## amorphous InGaZnO4 (cooled at 3 K/ps), Zn atom (neighbours O at 1.90, 1.90 and 2.02 Å; nearest metal Zn at 3.00 Å; 1.75 Å from the defect) at an O vacancy (charge +1; the missing O was bonded to 2 In, 1 Ga and 1 Zn; nearest metals Zn at 1.8 Å, In at 2.0 Å, Ga at 2.1 Å, In at 3.1 Å and Ga at 3.6 Å)
r2SCAN results
remark: a learned potential made the glass; it may ionize in a larger cell; this form is never the stable one in HSE06
integrated s spin density within the atom's PAW sphere: 0.019 electrons
p spin population ρ_p inside the atom's PAW sphere: 0.029 electrons
d-orbital spin population in the atom's PAW sphere: 0.022 electrons